Computed values

| formula | space group | functional | calculated widest gap near the Fermi level [eV] | calculated gap between filled and empty levels [eV] | expt. |
|---|---|---|---|---|---|
| cubic strontium stannate | No. 221 | HSE06@PBE | 2.703 | 2.703 | SrSnO3 (perovskite, Pnma): optical gap 4.06 eV |
| Al₅PAs₄ | No. 160 | PBE | 1.435 | 1.435 | - |